Computed values

Q: What does rev-vdW-DF2//r²SCAN+rVV10 give for the etch step *ZnF2 + *O + HF(g) + H2O(g) → *ZnF2-F + *O-H + H2O(g) (HF splitting its H-F bond over ZnF2 and O, with H2O as the proton's relay) on fluorinated wurtzite ZnO(0001), with 5.6 bridging F per nm² (1.08 nm² surface cell) (remark: not checked against measurements; a higher saddle may lie on the way; other bonds change too; the barrier may be largely the molecule's release from another site; the polar slab has an unscreened field; the product isn't quite the equation's)?
A: The reverse activation barrier relative to the adsorbed products is 0.93 eV.

Q: What does HSE06-D3(BJ)//r²SCAN+rVV10 with a ωB97M-V cluster correction give for the etch step (*O)3Ti(OH) + HCl(g) → (*O)3TiCl + H2O(g) (HCl replacing OH; Ti in place of the reacting Si atom) on α-cristobalite SiO2(101) surface with 4.9 single silanols/nm² (1.63 nm² surface cell) (remark: r2SCAN+rVV10 missed its lab check on barriers; a higher saddle may lie on the way; the saddle covers only a later part of the step; the saddle covers only part of the step)?
A: The E_a,rev (from adsorbed products) is 0.26 eV.

Q: What does DFT-r2SCAN give for oxygen vacancy near the a-HfO2/a-In3GaZn2O8 interface (0.0 Å into the amorphous HfO2 from interface 2, total charge 0, reaction: the O vacancy + H2 → 2 H on its cations) (remark: one path at one site in one model; may include a change elsewhere in the stack; an end point may not be fully relaxed; not checked against measurements)?
A: The barrier height for the reverse reaction is 0.67 eV.

Task: estimate the r²SCAN+rVV10 result for oxygen vacancy near the SiO2/Si(001) interface (0.0 Å into the Si from interface 1, total charge 0, reaction: Si-Si + H2 → Si-H + H-Si) (remark: one path at one site in one model; the products have a lower arrangement; not checked against measurements).
Answer: barrier height for the reverse reaction 1.62 eV

Task: estimate the RPBE result for an As dangling bond (backed by two Ga and one As) near the interface of Al2O3 on As-terminated GaAs(001) (1.6 Å into the GaAs from interface 2, the lower As-terminated (001) face of GaAs against Al2O3, total charge 0, reaction: As• + H2 → As-H + H) (remark: one path at one site in one model; the bonds that change differ from those named; the released atom ends up bonded, not free; not checked against measurements).
Answer: barrier height for the reverse reaction 0.07 eV

Q: What does r²SCAN+rVV10 give for regular Hf–O bond near the interface between amorphous InGaZn4O7 and amorphous HfO2 on top of it (0.9 Å into the amorphous HfO2 from interface 1, total charge 0, reaction: Hf-O + H2 → Hf-H + H-O) (remark: one path at one site in one model; not checked against measurements)?
A: The barrier height for the reverse reaction is 0.81 eV.

Task: estimate the RPBE result for a near-interface N-Ga3 dangling bond for Al2O3 on Al0.25Ga0.75N(0001) (1.0 Å into the Al0.25Ga0.75N from interface 2, the N face, (000-1), of Al0.25Ga0.75N against Al2O3, total charge 0, reaction: N• + H2 → N-H + H) (remark: one path at one site in one model; a doubtful saddle; no saddle lies above both ends; not checked against measurements).
Answer: barrier height for the reverse reaction 0.57 eV

Q: What does rev-vdW-DF2//r²SCAN+rVV10 give for the etch step *AlF + *N + HF(g) + H2O(g) → *AlF-F + *N-H + H2O(g) (HF splitting its H-F bond over AlF and N, with H2O as the proton's relay) on AlN(0001), with three F for every four top Al atoms (site with one N initially coordinated to four Al (1.91, 1.93, 1.94, 1.95 Å), 1.00 nm² surface cell) (remark: not checked against measurements; a higher saddle may lie on the way; a lower path may exist; other bonds change too; the polar slab has an unscreened field; the product isn't quite the equation's; the saddle covers only a later part of the step; the saddle covers only part of the step)?
A: The E_a,rev (from adsorbed products) is 1.66 eV.